First-principles data

With PBEsol, we obtain for the Mg-La-Ni-Ga compound MgLaNi2Ga2 in P-3m1 (ε_biax = +2.4% in the (0001) plane) a volume of 18 Å³/atom.

Calculations on BaSrTi2O6 (BST 50/50) in Pmm2 with HSE12 yield a theoretical band gap of 4.1 eV. As measured, Ba0.5Sr0.5TiO3 (alloy, Pm-3m) has an optical gap of 3.96 eV (film).